Simulation summary

formula & case & method & remark & result \\
\hline
the gas-phase dissociative ionization e⁻ + ZrCp(NMe2)2 → ZrCp(NMe2)⁺ (rearranged) + NMe2 + 2 e⁻ & - & ωB97M-V//ωB97X-D3(BJ) & not checked against measurements & thermodynamic threshold energy at 0 K 9.05 eV \\
the gas-phase reaction SiMe3(CH2SiMe3) → SiMe3 + CH2SiMe3 & - & a collision-limit estimate on ωB97M(2)//PBE0-D3(BJ) & not checked against measurements & upper limit of log10 k∞ (k∞ in s⁻¹) at 200 °C -22.5; upper limit of log10 k∞ (k∞ in s⁻¹) at 300 °C -14.9; upper limit of log10 k∞ (k∞ in s⁻¹) at 400 °C -9.6 \\
α-cristobalite SiO2(101) with 4.9 single silanols per nm² & reaction O-H* + BCl3 → O-BCl2* + HCl (first ligand exchange), 1.63 nm² cell & rev-vdW-DF2//r2SCAN+rVV10 & r2SCAN+rVV10 missed its lab check on barriers; a lower path may exist; other bonds change too & ΔE$_{TS}$ with reactants at infinite separation as reference -0.23 eV; barrier for the back reaction of the adsorbed products 0.75 eV \\
initially unpassivated aluminum (111) surface with nitrogen adsorbed to an areal density of 7.3 atoms/nm² & reaction NH3(g) → N(surface) + 3/2 H2(g), 0.83 nm² cell & r2SCAN+rVV10 & this method missed its lab check; a rebuilt layer, which a real surface needn't reach & average reaction energy from zero to this coverage -0.79 eV \\
Pca2₁ HfO$_2$ with 6.25% Ce on the cation sites & (001) film at -2% biaxial strain, one quasi-random Hf30Ce2O64 cell, uniform polarization reversal through the tetragonal structure & DFT-LDA & not checked against measurements & polarisation switching barrier 62.0 meV per formula unit; energy of the switched state relative to the initial state, with the dopant sites unchanged 3.2 meV per formula unit; spontaneous polarisation along c, taken as half the switched charge 58.8 μC/cm2 \\
a-Si$_3$N$_4$ with 4.3 NH$_2$/nm² and 4.3 NH/nm² & etch step (*N)2SiF2 + H2O(g) → (*N)SiF2(OH) + *NH (H2O breaking the Si-N back bond; once the site has reacted with 1 HF; the site also has a dative bond to *NH), at the Si that starts bonded to F at 1.64, F at 1.68, N at 1.86, N at 1.96 and N at 1.97 Å, whose 1.96 Å bond breaks, 1.16 nm² cell & RPBE//r2SCAN+rVV10 & not checked against measurements; its edge-sharing tetrahedra may be unusually reactive; one patch of a glass that a learned potential made; one site of one small amorphous model; other bonds change too; the surface is metastable, as it has a lower form & E(product) − E(separated reactants) -0.63 eV \\
amorphous HfO$_2$ surface with an OH density of 6.7 nm⁻² & full inhibitor layer of pinacolborane (bound by HBpin + H* → BC6H12O2* + H2), 1.19 nm² cell, 3.3 molecules per nm² & r2SCAN+rVV10 & one patch of a glass that a learned potential made; sensitive to the site; the full layer is bonded otherwise than a lone molecule & largest opening diameter after removal of the most weakly bound molecule 3.5 angstrom; fraction of surface area covered by the molecules' vdW spheres 1; largest opening diameter 0.3 angstrom; mean thickness of the molecular layer, from the surface to each molecule's top atom 4.9 angstrom \\
porous organosilicate glass (SiCOH) with two methyl groups to three Si (modelled as Si27C18O45H54) & reaction Si-CH3 + NH3 → Si-NH2 + CH4 of one molecule with one Si-CH3 bond, at one 1.84 Å bond picked as typical, with the attacked Si bonded to 3 O and 1 C, and the leaving C to 3 H and 1 Si at angles of 111°, 111° and 112° to the bond & transition-state theory on r2SCAN+rVV10 & not checked against measurements; the glass is a bond-switching model; may be several orders of magnitude too high; no tunnelling or back reaction & log10 of the first-order rate constant in s⁻¹ at 25 °C for a molecule adjacent to the bond -29.7; log₁₀ of the pseudo-first-order rate constant per bond in s⁻¹, in equilibrium with gas at 1 bar and 25 °C -31.6 \\